Computed values

When TiWHf$_2$O$_8$ [#21] is calculated with r2SCAN meta-GGA, the magnetization M is 0.17 Bohr magnetons per atom.

When NaClF$_6$ [#166] is calculated with HSE06 hybrid DFT, the density is 2.463 g cm⁻³, the ⟨d$_{NN}$⟩ is 1.919 Å, the lattice constant a is 5.259 Å, the lattice parameter c is 14.56 Å and the Na-site bond length averaged over the 12 nearest neighbours is 2.976 Å.